Calculated properties

HSE06 ΔSCF on r²SCAN geometries run on low-density a-InGaZnO4 (ρ = 4.75 g/cm³), nearest metal to an H on metal at an O vacancy holding one H (charge -1; with two electrons trapped on metals) (remark: not checked against measurements; a learned potential made the glass; without the cell's charged background, about 0.2 eV higher per unit of positive charge; some sites may ionize in a larger cell; some sites aren't minima in HSE06; most sites are probably less stable than at charge +1) finished: average In 3d chemical shift at 4 indium sites from the mean indium binding energy in the defect-free film = 0.07 eV, In 3d CLS (min. of 4 In sites, site BE minus average In BE in the defect-free film) = -0.46 eV, maximum ΔEB(In 3d) over 4 In-occupied sites, referenced to the mean for In in the defect-free film = 0.34 eV